Formula	Symmetry	Case	Method	Remark	Isotropic hyperfine parameter a(⁶⁹Ga) [MHz]	b(⁶⁹Ga) (axial hf term, A∥ = a + 2b) [MHz]
beta-Ga2O3	C2/m	Al on Ga's site next to interstitial O, charge +1, spin 1/2, on the Ga site with 6 O at a mean 2.00 Å, about C1 symmetry, nucleus: Ga with 6 O at 1.91 to 2.09 Å, 2.91 Å from the atom with the most spin	HSE06 hybrid DFT	the isotropic part lacks core polarization	-19.8	-0.12